When a tin substitutional on chromium (Sn<sub>Cr</sub>) in AlB2-type chromium diboride (12.5% Sn substitution) is calculated with PBEsol, the DOS near E<sub>F</sub> (about ±0.4 eV) is 0.593 states/eV per atom, the spin polarization near the Fermi level is 35.41 %, the net spin magnetisation per cell is 9.532 μB and the largest local spin magnetic moment μ<sub>spin</sub> is 1.403 μB.

When a hafnium substitutional on titanium (Hf<sub>Ti</sub>) (next to 12 Mn and 4 Ti) in GaMn<sub>8</sub>Ti<sub>3</sub> (space group P3m1) (1 out of 9) is calculated with r2SCAN, the DOS near E<sub>F</sub> (about ±0.4 eV) is 1.048 states/eV per atom.

We ran r2SCAN on an aluminum substitutional on cobalt (Al<sub>Co</sub>) in CoRuSc<sub>2</sub> (space group Fm-3m) (1 out of 8) and found that its DOS near E<sub>F</sub> (about ±0.4 eV) is 0.475 states/eV per atom.

We ran HSE06 on SnSc<sub>2</sub>N (space group P6<sub>3</sub>/mmc) and found that its DOS near E<sub>F</sub> (about ±0.4 eV) is 0.267 states/eV per atom.

When a neutral copper antisite on the phosphorus site (Cu<sub>P</sub>) in CuYP (space group P6<sub>3</sub>/mmc) (24-atom supercell) is calculated with PBEsol, the DOS near E<sub>F</sub> (about ±0.4 eV) is 0.579 states/eV per atom.

We ran EV93 on the neutral barium vacancy (V<sub>Ba</sub>) in ZnSnBaSb<sub>2</sub> (space group Cc) (30-atom supercell) (remark: doubtful) and found that its DOS near E<sub>F</sub> (about ±0.4 eV) is 0.206 states/eV per atom.

When ZnIrSrO<sub>5</sub> (space group C2/c) is calculated with r2SCAN, the DOS near E<sub>F</sub> (about ±0.4 eV) is 0.216 states/eV per atom, the spin polarization near the Fermi level is 30.43 % and the largest local spin magnetic moment μ<sub>spin</sub> is 1.272 μB.

When the neutral barium vacancy (V<sub>Ba</sub>) in Al<sub>3</sub>Cu<sub>2</sub>Ba (space group Cmcm) (24-atom supercell) is calculated with HSEsol, the DOS near E<sub>F</sub> (about ±0.4 eV) is 0.278 states/eV per atom.